Computed values

Formula, Space group, System, Functional, Remark, Result
RbTeF6, -, "(11-20) film, about 8 Å thick (on the ordered crystal's own axes)", SOGGA, "doubtful: the average over energy may be far from the value at the Fermi level itself, and can even change the other way", density of states N(E) averaged over approximately EF ± 0.2 eV 0.634 states/eV per atom
Pd8Si2S, C2/m, -, PBEsol, -, mean atomic volume 14.2 Å³ per atom
FrMnSb, P4/nmm, "neutral Mn vacancy, 24-atom cell", HSE06, "doubtful: the moment doesn't fit the electron count, so bands are partly filled on this k-mesh", computed maximum gap around the Fermi energy 0.545 eV; computed highest occupied to lowest unoccupied eigenvalue gap 0.000 eV; total spin moment per cell 3.5 μ_B; maximum atom-resolved spin moment 4.397 μ_B
MgVO3, Cmcm, -, HSEsol, -, computed highest occupied to lowest unoccupied eigenvalue gap 3.917 eV; maximum atom-resolved spin moment 0.776 μ_B